DFT results

crystal & case & theory & remark & quadrupole coupling C_Q of ¹⁷O [MHz] \\
\hline
a-InGaZnO4 cooled at a rate of 270 × 10¹² K/s & O atom (bonded to 1 In, 2 Ga and 1 Zn; 3.96 Å from the defect) at interstitial H (charge +1; as a hydroxyl; nearest metals Ga at 2.4 Å, In at 2.6 Å, In at 2.8 Å, Zn at 2.9 Å and Ga at 3.1 Å) & HSE06 on r2SCAN geometries & such values missed their lab check; a learned potential made the glass & -3.12 \\